Calculations on Ba2Pd2GaAl (Ibam) with r²SCAN+rVV10 yield an optical absorption per unit volume of a small spherical particle in water between 400 and 700 nm of 30 μm²/μm³ and an optical absorption per unit volume of a small spherical particle in water between 700 and 1350 nm of 4.8 μm²/μm³.
Calculations on BaIr2Sn2 (I4/mmm) with DFT-r2SCAN yield an optical absorption per unit volume of a small spherical particle in water between 400 and 700 nm of 16 μm²/μm³ and an optical absorption per unit volume of a small spherical particle in water between 700 and 1350 nm of 7.3 μm²/μm³.